DFT results

cubic Ho1 Pt3 [Pm-3m, No. 221] by r2SCANh → formation energy from the elements -1.18 eV/atom
triclinic Ag1 I3 O9 Pd1 [P-1, No. 2] by r2SCAN+rVV10 → formation energy from the elements -0.35 eV/atom